{"compound": "freestanding (011)-oriented HfO₂ thin film 8 cation layers thick, cut from the ferroelectric orthorhombic Pca2_1 phase", "system": "polar axis c, 1×2 cell, with 1 × (F⁻ added on the positive face and O replaced by F on the negative face) per 74 Å² cell", "method": "r²SCAN+rVV10", "remark": "not checked against measurements; includes the effect of the field from its faces' net charge; rough, as the bare film leaves this phase", "energy change from the bare film (per pair of charges put on the faces, taking up HF and giving off H2O, negative if favorable) [eV]": -1.355}
{"compound": "freestanding (001)-oriented ZrO₂ thin film 3 cation layers thick, cut from the ferroelectric orthorhombic Pca2_1 phase", "system": "polar axis c, with 2 H2O taken up on each face and 1 × (H⁺ taken off on the positive face and H⁺ added on the negative face) per 27 Å² cell", "method": "PBEsol on r²SCAN+rVV10 geometries", "remark": "not checked against measurements; rough, as the bare film leaves this phase", "energy change from the bare film (per cell, taking up H2O, negative if favorable) [eV]": -5.502}